First-principles data

[r2SCAN+rVV10] Cl-covered α-cristobalite SiO2(101) (Cl coverage = 4.9 nm⁻²), surface O atom (bonded to 2 Si; 2.9 Å below the surface's top heavy atom; one of 8 alike): minimum O–Si bond length = 1.61 Å, longest O–Si bond length = 1.62 Å